When Mg2PtO4 [Cmmm] is calculated with SG4, the hole mass (harmonic mean over directions) is 1.614 m_e.

We ran DFT (PBEsol) on Sn5GeSi3C [Cm] and found that its volume is 25 Å³ per atom.

When BaIrCl6 [R-3m] is calculated with SCAN (remark: doubtful: it includes the strain energy of another functional's geometry), the formation energy is -1.5 eV per atom.

We ran DFT (PBEsol) on SnHg4S2Te3 [Cm] and found that its density is 8.442 g/cm³, its mean distance to the nearest neighbour is 2.688 Å, its lattice constant a is 7.558 Å, its lattice constant b is 4.141 Å, its lattice constant c is 17.21 Å and its β of the conventional cell is 92.62 °.

When Sr2RuH6 [Fm-3m] (+2% biaxial strain parallel to (001)) is calculated with DD-r2SCANH, the theoretical band gap is 4.6 eV.

When AlBN2 [P-4m2] (ε_[100] = -1.5%, uniaxial) is calculated with PET-OMat-S (machine-learned potential), the energy relative to the unstrained cell is 3.323 meV/atom and the uniaxial stress, positive in tension is -8.502 GPa.

We ran r2SCAN meta-GGA on ScAl2N3 [Imm2] and found that its volume is 12 Å³ per atom.

When In3AlSbAs3 [Pm] is calculated with r2SCAN meta-GGA (remark: doubtful: the gap is so narrow that the bands may be inverted), the hole mass (harmonic mean over directions) is 0.072 m_e.

When YInP2O8 [I-4m2] is calculated with PET-OMAD-S (machine-learned potential), the shear modulus (Hill average) is 63.80 GPa, the Young's modulus (Hill average) is 166.3 GPa, the highest zone-centre vibration of the computed cell is 1042 cm⁻¹, the energy of mixing from YPO4 and InPO4 in the I41/amd structure is 9.089 meV/atom, the Poisson's ratio (Hill average) is 0.303 and the longitudinal speed of sound in a polycrystal is 6.908 km/s.

When Ba2HgBiSb [P21/m] is calculated with BLYP, the density of states within about 0.4 eV of the Fermi level is 0.298 states/eV per atom.

We ran r2SCAN meta-GGA on Cd6Te5Se [Cm] (remark: without LO-TO splitting) and found that its highest zone-center phonon frequency is 173 cm⁻¹.

We ran DFT (PBEsol) on Nb3MoRu2 [Cmmm] (-0.75% biaxial strain parallel to (001)) and found that its lowest optical phonon at the zone centre (negative if imaginary) is 123.1 cm⁻¹.

We ran MACE-MPA-0 (machine-learned potential) on AgNaCdSiS4 [I-4] (at the lattice parameters of AgCuCdSiS4) (remark: without LO-TO splitting) and found that its highest zone-center phonon frequency is 524 cm⁻¹.

When RbMgAuSe2 [Cmme] is calculated with PET-OMAD-S (machine-learned potential) (remark: without LO-TO splitting), the highest zone-center phonon frequency is 325 cm⁻¹.

When Ti3TaN [Pm-3m] is calculated with LDA+U (remark: without LO-TO splitting), the highest zone-center phonon frequency is 616 cm⁻¹.

When orthorhombic WSnO4 (+0.5% biaxial strain parallel to (001)) is calculated with HSE06 hybrid DFT (remark: doubtful: two programs disagree under PBEsol), the theoretical smallest direct gap is 2.456 eV. Experimentally, unstrained WSnO4 (β, P213) has a band gap of 2.7 eV (approximate).